Calculated properties

| compound | space group | system | theory | remark | surface energy [J/m²] |
|---|---|---|---|---|---|
| F2 Mg3 O12 Ta4 | P3 | (10-10) facet | r²SCAN | - | 1.29 |
| Dy1 Na2 O6 Re1 | P2$_{1}$/c | (001) facet | r²SCAN | may be polar | 1.40 |